First-principles data

one Pt adatom on strained Ag(111) (ε_xx = ε_yy = +1.5%); r²SCAN+rVV10; d(ad–Ag), shortest, most stable site 2.60 Å; height above the topmost atom of the clean surface at the most stable adsorption site 1.85 Å; q_Bader at the most stable adsorption site -0.44 e; unsigned Hirshfeld spin moment of the adatom in its ground-state adsorption site 0.00 μ_B